{"formula": "orthorhombic Y2Ni2Zn", "sg": "Immm", "xc": "DFT-r2SCAN", "reflectance trough wavelength [nm]": 600, "R_min at the reflectivity dip [%]": 51}
{"formula": "rhombohedral InSbS2", "sg": "R-3m", "xc": "r²SCAN+rVV10", "reflectance trough wavelength [nm]": 740, "R_min at the reflectivity dip [%]": 30}
{"formula": "tetragonal SrRuGe", "sg": "P4/nmm", "xc": "r²SCAN+rVV10", "reflectance trough wavelength [nm]": 460, "R_min at the reflectivity dip [%]": 38}
{"formula": "tetragonal Sc5MgCo4", "sg": "P4/mmm", "xc": "DFT-r2SCAN", "reflectance trough wavelength [nm]": 650, "R_min at the reflectivity dip [%]": 45}